{"formula": "(021) HfPt3 surface", "sg": "No. 59", "xc": "r2SCAN", "work function φ [eV]": 4.65}
{"formula": "(121) ZrTaOs surface", "sg": "No. 74", "xc": "r2SCAN", "work function φ [eV]": 3.96}
{"formula": "(10-10) La2Cd6Sn3 surface", "sg": "No. 189", "xc": "r2SCAN", "work function φ [eV]": 3.79}
{"formula": "(211) SrAg2Au4 surface", "sg": "No. 139", "xc": "r2SCAN", "work function φ [eV]": 4.02}
{"formula": "YCo2B2C", "sg": "I4/mmm", "case": "(114) surface", "xc": "r2SCAN", "work function φ [eV]": 3.85}
{"formula": "Zr3Sb", "sg": "I-4", "case": "(110) surface", "xc": "r2SCAN", "work function φ [eV]": 3.40}
{"formula": "(11-20) LaPd2Al3 surface", "sg": "No. 191", "xc": "r2SCAN", "work function φ [eV]": 3.88}
{"formula": "(11-23) Ti3VS6 surface", "sg": "No. 148", "xc": "r2SCAN", "work function φ [eV]": 4.97}